| crystal | case | functional | remark | result |
|---|---|---|---|---|
| V_O defect in the interface region of HfSiO<sub>4</sub> on Si(001) | 7.1 Å into the amorphous HfSiO4 from interface 1, the upper (001) face of Si against HfSiO4, total charge 0, reaction: the O vacancy + H2 → 2 H on its cations | r²SCAN + transition-state theory with a kT/h prefactor | one path at one site in one model; not checked against measurements | log10(k<sub>forward</sub> [s⁻¹]), ZPE included, at 125 °C 5.2; log10(k<sub>forward</sub> [s⁻¹]), ZPE included, at 400 °C 8.6; log10 of the ZPE-corrected reverse rate constant in s⁻¹ at 125 °C -0.9; log10 of the ZPE-corrected reverse rate constant in s⁻¹ at 400 °C 5.0 |
| SiO2 on Si0.75Ge0.25(001) strained to Si | Si dangling bond (backed by two Si and one Ge, a model of the Pb1 centre) near the interface, 1.0 Å into the Si0.75Ge0.25 from interface 1, total charge 0, reaction: Si• + NH3 → Si-NH2 + H | HISS + transition-state theory with a kT/h prefactor | one path at one site in one model; the bonds that change differ from those named; the released atom ends up bonded, not free; not checked against measurements | log10(k<sub>forward</sub> [s⁻¹]), ZPE included, at 125 °C -8.5; log10(k<sub>forward</sub> [s⁻¹]), ZPE included, at 400 °C 0.5 |
| •Si≡N3 defect near the interface of Si<sub>3</sub>N<sub>4</sub> on polar-face Al<sub>0.25</sub>Ga<sub>0.75</sub>N | 1.0 Å into the amorphous Si3N4 from interface 2, the N face, (000-1), of Al0.25Ga0.75N against Si3N4, total charge 0, reaction: Si-H + NH3 → Si-NH2 + H2 | HSE06 + transition-state theory with a kT/h prefactor | one path at one site in one model; not checked against measurements | log10(k<sub>forward</sub> [s⁻¹]), ZPE included, at 125 °C -11.1; log10(k<sub>forward</sub> [s⁻¹]), ZPE included, at 400 °C -1.1; log10 of the ZPE-corrected reverse rate constant in s⁻¹ at 125 °C -2.8; log10 of the ZPE-corrected reverse rate constant in s⁻¹ at 400 °C 3.8 |
| normal Si-O bond close to the 4H-SiC(11-20)/SiO<sub>2</sub> interface | 0.2 Å into the 4H-SiC from interface 1, total charge 0, reaction: Si-O + H2O → Si-OH + H-O | HISS + transition-state theory with a kT/h prefactor | one path at one site in one model; may include a change elsewhere in the stack; not checked against measurements | log10(k<sub>forward</sub> [s⁻¹]), ZPE included, at 125 °C -30.8; log10(k<sub>forward</sub> [s⁻¹]), ZPE included, at 400 °C -12.7 |
| a Si dangling bond (backed by three Si) near the interface of HfO2 on Si(001) | 0.7 Å into the Si from interface 2, the lower (001) face of Si against HfO2, total charge 0, reaction: Si-H + HF → Si-F + H2 | r²SCAN + transition-state theory with a kT/h prefactor | one path at one site in one model; not checked against measurements | log10(k<sub>forward</sub> [s⁻¹]), ZPE included, at 125 °C -5.4; log10(k<sub>forward</sub> [s⁻¹]), ZPE included, at 400 °C 2.3; log10 of the ZPE-corrected reverse rate constant in s⁻¹ at 125 °C -16.8; log10 of the ZPE-corrected reverse rate constant in s⁻¹ at 400 °C -4.4 |